DFT results

GeSeS (P21/c) by r2SCAN+rVV10 -> formation enthalpy -0.34 eV/atom